First-principles data

LDA predicts that GaGeP [P3m1] has a ΔE<sub>f</sub> of -0.23 eV/atom.